With HSE06, we obtain for PbSn3O8 [Pm] (biaxial ε_∥ = -1%, (001) plane) a calculated band-gap energy of 1.89 eV.

Calculations on Ni3Cr3Ca2SrP6 [F222] (at a pressure of 9 GPa) with HSE06 yield a calculated band-gap energy of 0.00 eV.

With HLE17, we obtain for NaAgTlPO4 [I-4] a calculated band-gap energy of 3.96 eV.

With HSEsol, we obtain for Fe2Si8As3P5 [P1] (P1 order with 42% unlike pairs) a calculated band-gap energy of 1.74 eV.